1. tetragonal GaMo₂NbSc [#129]: r2SCAN crystal density 7.61 g/cm3, energy above the convex hull of competing phases 147 meV per atom, energy of cohesion 5.11 eV per atom, N(EF) 0.65 per eV per atom
2. orthorhombic C₂OsPr [#38]: r2SCAN crystal density 9.78 g/cm3, energy above the convex hull of competing phases 151 meV per atom, N(EF) 0.40 per eV per atom
3. rhombohedral BiLi₂Pd₂ [#166]: r2SCAN crystal density 8.64 g/cm3, energy above the convex hull of competing phases 52 meV per atom, energy of cohesion 3.16 eV per atom, N(EF) 0.38 per eV per atom
4. cubic I₂Sr [#225]: r²SCAN+rVV10 crystal density 4.48 g/cm3, energy of cohesion 3.51 eV per atom; vs experiment: I2Sr (Pbca): density 4549 kg/m³ (298 K), cohesive energy 225.5 kcal/mol (experimental atomization energy per formula unit)
5. IrPtB [P-3m1]: r²SCAN+rVV10 crystal density 18.16 g/cm3, energy of cohesion 6.84 eV per atom, N(EF) 0.35 per eV per atom
6. RuAs [Pnma]: PBEsol crystal density 9.82 g/cm3, N(EF) 0.74 per eV per atom
7. HfIrAs [P63mc]: PBE crystal density 13.87 g/cm3, energy above the convex hull of competing phases 165 meV per atom, energy of cohesion 6.26 eV per atom, N(EF) 0.18 per eV per atom
8. tetragonal CsCuMoS₄ [#82]: r²SCAN+rVV10 crystal density 3.86 g/cm3, energy above the convex hull of competing phases -3 meV per atom, energy of cohesion 4.21 eV per atom
9. orthorhombic BCr₂: PBEsol crystal density 6.96 g/cm3, N(EF) 0.93 per eV per atom; vs experiment: density 6.53 g/cm³ (orthorhombic, calculated from lattice constants)
10. VRhSi [Pnma]: r2SCAN crystal density 7.32 g/cm3, energy above the convex hull of competing phases -34 meV per atom, energy of cohesion 5.69 eV per atom, N(EF) 0.72 per eV per atom
11. monoclinic Ag₂CsPS₄ [#15]: r²SCAN+rVV10 crystal density 4.20 g/cm3, energy above the convex hull of competing phases 9 meV per atom, energy of cohesion 3.45 eV per atom
12. ZnSi5P4 [I4/m]: r2SCAN crystal density 3.53 g/cm3, energy of cohesion 3.67 eV per atom, N(EF) 0.343 per eV per atom
13. BiNb2Se4 [R-3m]: r2SCAN crystal density 7.14 g/cm3, energy above the convex hull of competing phases 9 meV per atom, energy of cohesion 4.46 eV per atom, N(EF) 0.52 per eV per atom
14. cubic Ca₇K [#225]: r2SCAN crystal density 1.46 g/cm3, energy above the convex hull of competing phases 94 meV per atom, energy of cohesion 1.83 eV per atom, N(EF) 1.33 per eV per atom
15. monoclinic F₄NbOTl [#14]: r²SCAN+rVV10 crystal density 5.82 g/cm3, energy above the convex hull of competing phases 11 meV per atom, energy of cohesion 5.17 eV per atom
16. post-aragonite CO₃Sr: r2SCAN crystal density 4.22 g/cm3, energy above the convex hull of competing phases 91 meV per atom, energy of cohesion 5.96 eV per atom; vs experiment: CO3Sr (strontianite, Pnma): density 3.7 g/cm³ (298 K)